Calculations on tetragonal Ce2HfN2S2 in I4/mmm with MACE-MPA-0 (machine-learned potential) yield a bulk modulus B of 100 GPa.